Calculations on polar Pca2₁ ZrO2 containing In on 12.5% of cation sites together with compensating O-site vacancies on 3.12% of O sites (no applied stress, one quasirandom Zr28In4O62 supercell, single-domain homogeneous reversal, Pbcm-mediated, O crossing from one side of the cation planes to the other) with r2SCAN+rVV10 yield a cell volume per cation at the saddle point of 33.61 Å³ and a calculated bandgap energy (at the transition state) of 3.7 eV. With r2SCAN+rVV10, we obtain for polar Pca2₁ ZrO2 containing Gd on 6.25% of cation sites together with compensating O-site vacancies on 1.56% of O sites (film orientation (001), +2% biaxial strain, single quasi-random Zr30Gd2O63 supercell, lowest unconstrained path located for switching 32 formula units) (remark: 4f levels left out) a cell volume per cation at the saddle point of 35.45 Å³ and a calculated bandgap energy (at the transition state) of 4.2 eV. Calculations on polar orthorhombic (Pca21) HfO2 with Be on 3.12% of the cation sites and compensating vacancies on 1.56% of the O sites ((001) film at 0% biaxial strain, one quasi-random Hf31BeO63 cell) with r2SCAN+rVV10 yield a volume per cation of 33.13 Å³, an average anion off-centring along the polar direction, relative to the fluorite sites of 0.266 Å and a half the trace of the in-plane stress tensor (tensile positive) of 0.0 GPa. Calculations on wurtzite AlN with O on 6.25% of the anion sites and compensating vacancies on 2.08% of the cation sites (stress-free, Al47N45O3 cell, lowest unconstrained path found for polarization reversal in 48 formula units) with r2SCAN+rVV10 yield a cell volume per cation at the saddle point of 21.09 Å³, a transition-state c/a ratio of 1.611 and a calculated bandgap energy (at the transition state) of 4.1 eV.